First-principles data

Crystal  Case  Functional  Remark  Result
substrate-free ZrO2 film 6 cation layers thick, cut parallel to the (100) plane of the antipolar Pbca crystal  ε∥ = +3% (biaxial), both faces clean, (hkl) in the 10.1 × 5.3 × 5.1 Å setting  PBEsol on r2SCAN+rVV10 geometries  not checked against measurements; it may have no barrier to the lower form; only metastable  surface energy σ (mean of both faces, relative to the equally strained crystal) 1.53 J m-2; E − E_bulk(monoclinic P21/c, unstrained) 576.3 meV per cation; absolute electrostatic potential energy difference between the vacuum regions on either side of the slab 0.00 eV
unsupported 8-cation-layer HfO2 (-111) slab cleaved from the monoclinic P21/c phase  equilibrium in-plane lattice, per-area values based on the as-cut area, adsorbate-free  r2SCAN on r2SCAN+rVV10 geometries  not checked against measurements  surface energy σ (mean of both faces) 1.26 J m-2; excess energy over the monoclinic bulk crystal (space group P21/c) 213.5 meV per cation; absolute electrostatic potential energy difference between the vacuum regions on either side of the slab 0.00 eV
unsupported 5-cation-layer Hf0.5Zr0.5O2 (-111) slab cleaved from the monoclinic P21/c phase  Hf and Zr on alternating planes, each surface covered with 3 NH3 per 44 Å² cell  r2SCAN on r2SCAN+rVV10 geometries  not checked against measurements  surface energy σ (mean of both faces, relative to the crystal and free NH3 at 0 K) 0.24 J m-2; energy above the monoclinic bulk (space group P21/c), with NH3 referenced to the free molecule at 0 K 65.9 meV per cation; average adsorption energy E_ads per NH3 molecule, referenced to the clean slab (negative if favourable) -0.875 eV